Computed values

| compound | case | theory | remark | result |
|---|---|---|---|---|
| amorphous oxide of Ga and Zn in the atomic ratio 1:2 | Zn atom (bonded to 4 O; 3.39 Å from the defect) at an O vacancy holding one H (charge +1; as H on metal; the missing O was bonded to 2 Ga and 1 Zn; nearest metals Ga at 1.7 Å, Zn at 2.9 Å, Ga at 3.0 Å, Zn at 3.4 Å and Zn at 3.4 Å) | r²SCAN | such values missed their lab check; a learned potential made the glass | zinc-67 quadrupolar coupling C_Q -40.2 MHz; quadrupole asymmetry parameter η 0.11 |
| gaseous RuHF⁺ | quartet, cation of: fluorohydridoruthenium | ωB97X-D3(BJ) | - | vibrational wavenumber in the harmonic approximation (mode 1 out of 3, lowest first) 621 cm^-1; vibrational wavenumber in the harmonic approximation (mode 2 out of 3, lowest first) 758 cm^-1; vibrational wavenumber in the harmonic approximation (mode 3 out of 3, lowest first) 2214 cm^-1 |